rev-vdW-DF2 gives TaW2S2Se4 (P3m1) a density of states within about 0.2 eV of the Fermi level of 0.442 states/eV per atom.
DFT-r2SCAN gives the Ta-Pd compound TaPd7 (I4/mmm) (biaxially strained by +1.5% in the (110) plane) a lattice constant a of 3.964 Å, a lattice constant c of 15.73 Å, a density of 12.45 g/cm³, a mean distance to the nearest neighbour of 2.747 Å, a shortest distance from Pd to its first shell of neighbours of 2.741 Å and a longest distance from Pd to its first shell of neighbours of 2.868 Å.